Simulation summary

Task: estimate the DFT-PBEsol result for dihafnium silicide (Hf2Si) (I4/mcm) (remark: not checked against measurements).
Answer: Schottky defect formation energy per formula unit, non-interacting defects 10.61 eV, formation energy of a well-separated antisite pair 6.03 eV, Hf Frenkel pair formation energy for well-separated defects 11.02 eV and Si Frenkel pair formation energy for well-separated defects 7.09 eV

Task: estimate the transition-state theory on HSE06-D3(BJ)//r²SCAN+rVV10 result for the reaction O-[C4H12NSi]* + AlMe3 → O-AlMe2* + [C4H12NSi]Me (AlMe3 = trimethylaluminium) at a full inhibitor layer of bis(dimethylamino)dimethylsilane (bound by SiMe2(NMe2)2 + H* → SiC4H12N* + C2H7N; 1.8 per nm²) on amorphous Al2O3 with 7.2×10¹⁴ OH/cm² (1.11 nm² cell, gas at 10 Pa) (remark: not checked against measurements; from a constrained structure, not a true saddle; one patch of a glass that a learned potential made; the slab has a lower form; with estimated vibrations).
Answer: base-10 logarithm of the unimolecular rate constant from the adsorbed state in s⁻¹ at 250 °C -6.4

Task: estimate the DFT-r2SCAN result for W (Im-3m) (remark: not checked against measurements).
Answer: W Frenkel pair formation energy for well-separated defects 14.33 eV

Task: estimate the ωB97M-V/SMD//B3LYP-D4 result for the third transition state in the aqueous cleavage of the Si-Si bond of Si(SiH3)(PH2)(OH)-SiH3 (a cluster model of silicon with phosphorus) by OH⁻ (3 further explicit waters, etchant at 1 mol/L, associative path; at this point: H transfer).
Answer: q_IAO(central Si) 1.20 e and leaving Si atom charge (IAO) -0.04 e

Q: What does DFT-r2SCAN give for a single interstitial Ru atom in a-TiO2 (charge +3, Fermi level at mid-gap, mean over cells' lowest sites) (remark: not checked against measurements; a learned potential made the glass)?
A: The solution energy with respect to elemental bulk Ru is -0.60 eV and the insertion energy relative to an isolated Ru atom is -6.87 eV.

Task: estimate the HSE06-D3(BJ)//r²SCAN+rVV10 result for the reaction Ru(tmm)(CO)3 → Ru(tmm)(CO)2* + CO (Ru(tmm)(CO)3 = tricarbonyl(trimethylenemethane)ruthenium) on wurtzite CoO(0001) with 5.7 bridging OH per nm² (a model of cobalt's native oxide) (1.40 nm² cell) (remark: r2SCAN+rVV10 missed its lab check on barriers; a lower path may exist).
Answer: activation barrier relative to the adsorbed state 1.85 eV and E_TS relative to the separated reactants 1.18 eV

Task: estimate the r²SCAN-D4//ωB97X-D3(BJ) result for the gas-phase dissociative ionization e⁻ + AlH2(NEt2) → AlH2 + NEt2⁺ (rearranged) + 2 e⁻ (remark: not checked against measurements).
Answer: thermodynamic threshold energy at 0 K 8.96 eV

Task: estimate the DFT-PBEsol result for Al0.67Sc0.33N, layered hexagonal, buckling suppressed by constraint, La dopant on 16.7% of cation sites (clamped to the wurtzite phase's (0001) plane at 0% biaxial strain, one quasi-random Al24Sc16La8N48 cell) (remark: not checked against measurements).
Answer: a lattice parameter 3.419 Å and lattice parameter c 4.745 Å